DFT results

[r2SCAN+rVV10] Si0.5Ge0.5(100), with OH on each dimer's Si and H on its Ge, on alternate sides of the row, after replacing 1.6 OH per nm² by Cl, 1.23 nm² surface cell (remark: from a provisional projection; one random arrangement of the alloy): mean Cl-Si ICOHP for added Cl bonded to 1 Si = -6.87 eV, average Cl–Si ICOBI of added Cl atoms coordinated to 1 Si = 0.87
[r2SCAN+rVV10] a rearranged form of bare β-Si3N4(0001), after replacing 1.3 N per nm² by 3 Cl each, 1.50 nm² cell (remark: a rebuilt layer, which a real surface needn't reach; from a provisional projection): mean Cl-Si ICOHP for added Cl bonded to 1 Si = -8.01 eV, average Cl–Si ICOBI of added Cl atoms coordinated to 1 Si = 0.91
[r2SCAN+rVV10] H-terminated Si(111) (one H per top Si atom) with 2.6 H per nm² replaced by Cl, 1.15 nm² surface cell (remark: from a provisional projection): mean Cl-Si ICOHP for added Cl bonded to 1 Si = -6.81 eV, average Cl–Si ICOBI of added Cl atoms coordinated to 1 Si = 0.86